Computed values

crystal  space group  case  theory  result
rhombohedral Cd5ZnSSe5  R3, no. 146  -  HSE12s  lowest optical phonon at the zone centre (negative if imaginary) 40.63 cm⁻¹
AlBN2  Pmc21  -2.4% biaxial strain in the (100) plane  r2SCAN  lowest optical phonon at the zone centre (negative if imaginary) 266.9 cm⁻¹; mean lattice thermal conductivity at 300 K 55.32 W/(m K); mean lattice thermal conductivity at 300 K with a single isotope of each element 56.12 W/(m K)
rhombohedral Cu2STe  R3m, no. 160  -  PBEsol  lowest optical phonon at the zone centre (negative if imaginary) 48.43 cm⁻¹
monoclinic Cs2AcLaTeS3  Pm, no. 6  -  r2SCAN  lowest optical phonon at the zone centre (negative if imaginary) 32.67 cm⁻¹; mean electronic relative permittivity 4.550; long-wavelength refractive index (mean over directions) 2.133
InGa2Al3P6  Pmm2  -  GFN1-xTB (tight binding)  lowest optical phonon at the zone centre (negative if imaginary) 61.96 cm⁻¹
rhombohedral Cs2AuCl  R-3m, no. 166  -  vdW-DF2  lowest optical phonon at the zone centre (negative if imaginary) 48.27 cm⁻¹
tetragonal Pt6InGe  P4/mmm, no. 123  -  HSE06  lowest optical phonon at the zone centre (negative if imaginary) 64.72 cm⁻¹
Ga2TeSe  R-3m  -  PBEsol  lowest optical phonon at the zone centre (negative if imaginary) 90.33 cm⁻¹; resistivity from phonons at 300 K (in the basal plane) 18.79 μΩ cm; resistivity from phonons at 300 K (along c) 20.11 μΩ cm; electron-phonon coupling constant λ 0.801; electrons' mean free path at 300 K 5.432 nm
orthorhombic LaYCo  Immm, no. 71  +1.6% [100] uniaxial strain  r2SCAN  lowest optical phonon at the zone centre (negative if imaginary) 52.49 cm⁻¹
Li2BeSiSe4  I-4  -  r2SCAN  lowest optical phonon at the zone centre (negative if imaginary) 83.21 cm⁻¹; mean electronic relative permittivity 5.002; long-wavelength refractive index (mean over directions) 2.236; birefringence (extraordinary less ordinary index) 0.056
rhombohedral ScAsS3  R3c, no. 161  -  PBEsol  lowest optical phonon at the zone centre (negative if imaginary) 66.22 cm⁻¹; mean electronic relative permittivity 9.324; long-wavelength refractive index (mean over directions) 3.054
monoclinic W2SnS3Se3  Cm, no. 8  -0.8% biaxial strain parallel to (001)  PET-OMat-S+D3(BJ) (machine-learned potential)  lowest optical phonon at the zone centre (negative if imaginary) 59.28 cm⁻¹